HSE06 on r2SCAN geometries predicts that a Zn atom (bonded to 3 O; to 4 O without the defect; 2.34 Å from the defect) at an O vacancy holding one H (charge +1; as H on metal; the missing O was bonded to 1 In, 1 Ga and 1 Zn; nearest metals Ga at 1.5 Å, Zn at 2.4 Å, In at 3.3 Å, Zn at 3.4 Å and Zn at 3.4 Å) in amorphous InGaZnO4 of low density (5.24 g/cm³) (remark: such values missed their lab check; a learned potential made the glass) has a quadrupole coupling C_Q of ⁶⁷Zn of 51.2 MHz.
r2SCAN on r2SCAN+rVV10 geometries predicts that one Ne atom in SiO2 glass of ordinary density modelled by the bond-switching method (guest in the most stable position of one cell, its centre 3.1 Å from the nearest atom of the empty glass, nearest guest–host pair Ne–O at 3.10 Å) (remark: not checked against measurements; the glass is a bond-switching model) has a solution energy (from the free gas, negative if bound) of -0.08 eV.
rev-vdW-DF2//r2SCAN+rVV10 predicts that the reaction Ru(cymene)(chd) → Ru(cymene)* + chd* (Ru(cymene)(chd) = (1,3-cyclohexadiene)(p-cymene)ruthenium) at a full inhibitor layer of butanethiol (bound by BuSH → C4H9S* + ½ H2; 5.7 per nm²), less one molecule per cell, on clean (0001) surface of ruthenium (lateral cell area: 1.57 nm²) (remark: not checked against measurements; from a constrained structure, not a true saddle) has a transition-state energy (relative to the separated reactants) of 5.68 eV, an activation barrier (from the adsorbed state) of 6.41 eV and a shift of the transition-state energy by the inhibitor (inhibited less uninhibited surface, each at its best site) of 7.89 eV.
DFT-PBEsol predicts that a 3-atom W cluster on chlorinated monoclinic HfO2(-111), with 2.3 terminal Cl and 6.9 bridging Cl per nm² (lowest-energy motif found, surface reactions not excluded) (remark: the same calculation in r2SCAN+rVV10 missed its lab check; it reacts with the surface, and a lower structure may well be missing) has an energy per atom relative to the bulk metal of 3.30 eV and a binding energy per atom against free atoms (positive if bound) of 5.85 eV.